DFT results

GGA-PBEsol gives NbW [Cmme] a lowest optical phonon at the zone centre (negative if imaginary) of 98.08 cm⁻¹.
PBE0@PBE gives YInAlN3 [I4mm] (at 10 GPa) a calculated band gap of 2.84 eV.
MACE-MPA-0 (machine-learned potential) gives Hf3TiN4 [Cmmm] (biaxial ε∥ = +1%, (100) plane) a volume of 11.4 Å³ per atom.
PET-OMat-S (machine-learned potential) gives Li2CoRhO4 [C2/m] (biaxial ε∥ = -1%, (100) plane) an energy relative to the unstrained cell of 1.896 meV/atom and a mean in-plane stress, positive in tension of -3.414 GPa.
LDA gives WMoAl10 [P312] ([1-100] axis strained uniaxially by +0.75%) a volume of 15.0 Å³ per atom.
GGA-PBE predicts that VWN2 [Pmm2] has a density of states within about 0.2 eV of the Fermi level of 0.448 states/eV per atom and a mean Fermi velocity of 4.071 10⁵ m/s.
LDA predicts that Ga2AlAs3 [I-4m2] has a volume of 22.3 Å³ per atom.
GGA-PBE predicts that a sheet of WMoTe4 (remark: without LO-TO splitting) has a highest zone-center phonon of 276 cm⁻¹.